DFT results

With r²SCAN ΔSCF on r²SCAN+rVV10 geometries, we obtain for a C atom (in C9H15Pt; bonded to 3 H and Pt; 4.4 Å above the adsorbate-free surface's top heavy atom; one of 2 alike) of the adsorbed product of the step Pt(MeCp)Me3 → C9H15Pt* + H* (Pt(MeCp)Me3 dissociates at a C-H bond of the ring's methyl) on Pt(111)-(2×2) with 0.25 ML of O in fcc sites (surface coverage 0.94 nm⁻²) (remark: not checked against measurements; the program warned about the relaxation's electronic state; the product may have lower forms; a charge-transfer final state, so the main line may lie higher) a C 1s BE shift (adsorbate-free surface WF added, ref. C bonded to 3 H and Pt in MeCpPtMe3 gas) of 0.25 eV and a final-state (screening) part of the C 1s shift (relative to C bonded to 3 H and Pt in gaseous Pt(MeCp)Me3, after adding the adsorbate-free surface's work function) of -1.68 eV. With ωB97X-D3(BJ), we obtain for gaseous Co(C2Me2)(CO)2(NO)⁺ (doublet, cation of: (2-butyne)dicarbonyl(nitrosyl)cobalt) a smallest C–Co–N valence angle of 101 deg, a max. bond angle C-Co-N of 108 deg and a C2Me2-Co-N angle of 128 degrees. Calculations on platinum in an interstitial position in antiferroelectric PbZrO3 with HSE06 (remark: this charge state isn't settled) yield a minimum Pt–O interatomic distance in charge state +5 of 2.04 Å, a minimum Pt–O interatomic distance in charge state +4 of 2.04 Å, a minimum Pt–O interatomic distance in charge state +3 of 2.03 Å, a minimum Pt–O interatomic distance in charge state +2 of 2.04 Å, a minimum Pt–O interatomic distance in charge state 0 of 2.04 Å and a minimum Pt–O interatomic distance in charge state -2 of 2.39 Å. With r²SCAN ΔSCF on r²SCAN+rVV10 geometries, we obtain for a C atom (in CH3N; bonded to 3 H and N) of the adsorbed product of the step NMe2* → NMe* + CH3* (earlier: NMe2 is adsorbed alone) on bare W(110) (coverage 0.88 per nm²) (remark: its lab check passed, but had no case like this; the product may have lower forms) a C 1s binding energy (referenced to the Fermi level, calibrated to one measured line) of 285.22 eV.